Simulation summary

| Crystal | System | Theory | Remark | ε(0/−2) − Ev [eV] |
|---|---|---|---|---|
| O at an interstitial site in amorphous In-Ga oxide (In:Ga = 3:1 at. ratio) | site whose relaxed q = 0 state is a peroxy group, bonds in Å: first O to Ga 2.07, In 2.25 and In 2.61, second O to In 2.05 and 2.19 | r2SCAN | a learned potential made the glass; not checked against measurements, and a related check on crystals missed; one site in one model; includes a lasting rearrangement of the glass | 0.74 |